Simulation summary

| formula | case | method | remark | stable charge across the gap of Si0.25Ge0.75 [e] |
|---|---|---|---|---|
| O vacancy with added 2 F near the interface of SiO2 on relaxed Si0.25Ge0.75(001) | within non-crystalline SiO₂, 0.0 Å from interface no. 1 | HSE06 | one site in one model; shallow levels aren't counted | 0.00 |